{"compound": "CoNiAl₃", "space_group": "P3m1", "method": "DFT-HSE06", "density of states within about 0.4 eV of the Fermi level [states/eV per atom]": 0.390}
{"compound": "L12 AuCu3", "space_group": "Pm-3m", "system": "Mg substituting for Cu, 4.17% Mg", "method": "DFT-HSE06", "remark": "doubtful", "density of states within about 0.4 eV of the Fermi level [states/eV per atom]": 0.242}
{"compound": "Ti₂NbTa₂C₅", "space_group": "R3̄m", "system": "Hf dopant on a Ti site, 1 of 8 replaced", "method": "DFT-PBEsol", "density of states within about 0.4 eV of the Fermi level [states/eV per atom]": 0.294}
{"compound": "Ti₅Cu₃", "space_group": "Im3̄m", "method": "r²SCAN+rVV10", "remark": "doubtful: the average over energy may be far from the value at the Fermi level itself, and can even change the other way", "density of states within about 0.4 eV of the Fermi level [states/eV per atom]": 1.495}
{"compound": "Cs₂KCdF₆", "space_group": "C2/m", "system": "neutral Cs vacancy, simulation box of 30 atoms", "method": "DFT-PBEsol", "density of states within about 0.4 eV of the Fermi level [states/eV per atom]": 0.631}
{"compound": "Sc₆Bi₃SbTe₂", "space_group": "C2", "method": "DFT-r2SCAN", "density of states within about 0.4 eV of the Fermi level [states/eV per atom]": 0.485, "energy of mixing from Sc3Sb2Te and Sc3Bi2Te in the C2/c structure [meV/atom]": -0.133}
{"compound": "Pd2In3", "space_group": "P-3m1", "system": "V substituting for In (6-fold site), 1 in 18", "method": "DFT-HSE06", "density of states within about 0.4 eV of the Fermi level [states/eV per atom]": 0.248, "spin polarisation near the Fermi level [%]": 4.07, "net spin moment of the cell [μB]": 2.917, "largest spin moment on one atom [μB]": 2.701}
{"compound": "Sr₂Au₄AgSn₃", "space_group": "P4̄m2", "method": "GAM", "density of states within about 0.4 eV of the Fermi level [states/eV per atom]": 0.403}
{"compound": "Ti3InO", "space_group": "Cmcm", "method": "DFT-r2SCAN", "density of states within about 0.4 eV of the Fermi level [states/eV per atom]": 0.602}
{"compound": "AuInSn", "space_group": "F4̄3m", "method": "DFT-r2SCAN", "remark": "doubtful", "density of states within about 0.4 eV of the Fermi level [states/eV per atom]": 0.298}
{"compound": "Fe₅Co₇", "space_group": "P3m1", "method": "GAM", "density of states within about 0.4 eV of the Fermi level [states/eV per atom]": 1.109, "spin polarisation near the Fermi level [%]": -75.97, "largest spin moment on one atom [μB]": 2.662}
{"compound": "Sc2NiGa", "space_group": "P4/mmm", "system": "neutral Ga vacancy, 32-atom cell", "method": "HISS", "density of states within about 0.4 eV of the Fermi level [states/eV per atom]": 0.436}